HSE06 ΔSCF on r2SCAN+rVV10 geometries gives a surface O atom (bonded to Hf, and to Hf of the adsorbate; 0.6 Å above the adsorbate-free surface's top heavy atom) beside the adsorbed product of the step Hf(NMe2)3* → Hf(NMe2)2* + NMe2* (earlier: Hf(NMe2)4 dissociates at its bond to NMe2) on clean m-HfO₂(1̄11) (coverage 0.76 per nm²) (remark: its lab check passed, but had no case like this; the product may have lower forms) a binding energy Eb of the oxygen 1s level with respect to the vacuum level of the surface without adsorbates (calibrated to one measured line) of 534.81 eV and a XPS chemical shift of O 1s from the substrate component of -0.67 eV. PBEsol gives the band of the antisymmetric In-O stretch of OH bonded to In (one mode per cell) at the reacting site before the step In-O-H* + HfCl4 → In-O-HfCl3* + HCl (earlier: InMe3 binds at O-H and loses Me as CH4, then H2O replaces the grafted group's Me with OH, releasing CH4 (twice)) on α-cristobalite SiO₂(101) slab bearing 4.9 single silanols (≡Si-OH) per square nanometer of surface (1.6 nm² cell) (remark: such values missed their lab check in r2SCAN+rVV10) a harmonic vibrational wavenumber ν̃ of 560 1/cm. rev-vdW-DF2 predicts that the transition state for inward diffusion of N at NiSi(010) with mixed Ni/Si termination (axes b < a < c, 1.7 N atoms/nm², between its most stable site up to 2.15 Å deep and that 2.15 to 4.3 Å deep) (remark: the saddle leads to a state with a displaced host atom) has a h_N above the clean-surface top atomic plane of -2.21 Å, a shortest N–Si distance of 1.75 Å, a shortest N–Ni distance of 1.92 Å and a Bader effective charge of N of -1.90 e. r2SCAN on r2SCAN+rVV10 geometries gives an N atom (in a molecule with no bond to the surface; bonded to 2 C and Ta; N-C 1.45 Å, N-Ta 1.97 Å) of intact adsorbed Ta(NMe2)5 on clean NiAl(110) (coverage 1.08 per nm²) (remark: the hole is probably overscreened in this small cell; a charge-transfer final state, so the main line may lie higher) a q_Bader(N) with the core hole (hole charge included) of -1.20 e and a number of electrons gained by the adsorbate on core-hole formation from Bader analysis, which overestimates the charge transfer of 0.48. PBEsol on HSE06 geometries gives the Hf-N pair (Hf_Zr–N_O) in baddeleyite (ZrO₂) (charge 0, spin 1/2, on the O site with 3 Zr at a mean 2.09 Å, about C1 symmetry, nucleus: O with 3 Zr at 2.05 to 2.15 Å, 2.83 Å from the atom with the most spin) (remark: this charge is never the stable one) a Fermi contact hyperfine coupling a_iso of ¹⁷O of -4.30 MHz, a ¹⁷O anisotropic HFCC A_aniso (A∥ = A_iso + 2A_aniso) of -5.80 MHz and an integrated spin magnetization in the atom's Voronoi volume of 0.037 electrons. HSE06 gives Ru on Al's site in MgAl2O4 spinel (Fd-3m) a zero-phonon energy for electron capture at a centre of charge +1 of 4.40 eV, an E_rel (e⁻ capture at q = +1) of 1.01 eV, a mean energy of the phonons coupled to electron capture by a center of charge +1 of 88 meV, a lower limit on the Huang–Rhys factor for electron capture by a center of charge +1 of 11.5, a classical barrier for electron capture by multiphonon emission at a center of charge +1 of 2.83 eV and a peak emission energy Eem for electron capture at charge +1 (if radiative) of 3.39 eV. r2SCAN+rVV10 predicts that the reaction Ta-O + HCl → Ta-Cl + H-O of one molecule with one Ta-O bond in amorphous-phase Ta₂O₅ (at one 1.89 Å bond picked for a low transition state, with the attacked Ta bonded to 5 O, and the leaving O to 2 Ta at an angle of 160° to the bond) (remark: a learned potential made the glass; rough, as the saddle's unstable mode wasn't resolved; the attacked bond doesn't fully break; a higher saddle may lie on the way) has a ΔE_ZPE at the TS (vs. free gas + empty glass) of 0.01 eV. r2SCAN gives an O atom (bonded to 2 In and 1 Ga; to 3 In and 1 Ga without the defect; 3.22 Å from the defect) at an O vacancy holding one H (charge +1; as H on metal; the missing O was bonded to 2 Ga and 1 Zn; nearest metals Ga at 1.8 Å, Zn at 1.9 Å, Ga at 2.8 Å, Ga at 3.2 Å and In at 3.5 Å) in amorphous In-Ga-Zn-O (In:Ga:Zn = 10:1:1) (remark: not checked against measurements; a learned potential made the glass; without the cell's charged background, about 0.2 eV higher per unit of positive charge; with the core hole its sign may differ) an initial-state O 1s core-level binding energy shift relative to the O average in the defect-free film of -0.46 eV and a change in the atom's initial-state O 1s binding energy on introducing the defect of -0.27 eV. ωB97X-D3(BJ) gives the product adduct in the gas-phase ligand-exchange reaction of IrF₆ with In(CH₃)₃ to give Ir(CH₃)F₅ and In(CH₃)₂F (quartet) an In–F distance (bond formed in the reaction) of 1.94 Å and a Mayer bond order (MBO) of the In–F bond created during the reaction of 0.85. ωB97M-V/C-PCM//B3LYP-D4 gives the aqueous oxidation of the Si-H bond of Si-H on the dimer of a nine-atom cage cut from Si(100) and capped with H (a cluster model of silicon) by H2O2 with F⁻ (3 further explicit waters, etchant at 1 mol/L, its parts already together, multistep oxidation) (remark: this method missed its lab check) a ΔG(separated reactants → reactant complex) at 25 °C of 24.8 kJ/mol, a ΔG_TS1 vs. isolated reactants (Si–O bond making plus 2 H transfers, T = 25 °C) of 77.1 kJ/mol, a relative Gibbs energy of the intermediate adduct (25 °C, separated reactants taken as zero) of 68.0 kJ/mol, a ΔG(25 °C) for separated reactants → TS2 (Si–H and O–O cleavage with H–O formation and H transfer) of 126.6 kJ/mol and a Gibbs free energy of the product complex relative to the separated reactants at 25 °C of -380.0 kJ/mol. a mean-field microkinetic model on RPBE//rev-vdW-DF2 (worse than guessing on published processes) gives thermal ALD of Ti5Si3 on Si/Ti-terminated Ti5Si3(0001) from Ti(C6H6)2, then SiH3Cl (doses: 10 Pa for 2 s then 100 Pa for 10 s, with 5 s purges) (remark: this model missed its lab check; growth from the precursor alone may be false; the model has no sink for the precursor's carbon, so any that stays limits growth; no growth of Ti5Si3; that may be false, as this functional puts deposition too far uphill) a net Si growth per cycle at 100 °C of 0.00 atoms/nm², a net Ti growth per cycle at 100 °C of 0.00 atoms/nm², a net Si growth per cycle at 200 °C of 0.00 atoms/nm², a net Ti growth per cycle at 200 °C of 0.00 atoms/nm², a net Si growth per cycle at 300 °C of 0.00 atoms/nm² and a net Ti growth per cycle at 300 °C of 0.00 atoms/nm². rev-vdW-DF2 gives the band of the Si-N stretch of NH2 bonded to Si (2 modes per cell) at the reacting site before the step N-H* + Hf(NEtMe)4 → N-Hf(NEtMe)3* + HNEtMe on Si(100)-(2×1), with one NH2 and one H on each dimer, and every NH2 on the same side of the row (1.2 nm² cell) an intensity-weighted centroid of the harmonic frequencies of 782 1/cm.